1. extra H atom at the dangling bond of a Si atom bound to three C atoms in the vicinity of the SiO₂/4H-SiC(112̄0) interface, 0.8 Å into the 4H-SiC from interface 1: HISS (remark: one site in one model; a lower structure may be missing; the same calculation in HSE06 missed its lab check) ε(+1/0) − E_VBM, 4H-SiC 0.04 eV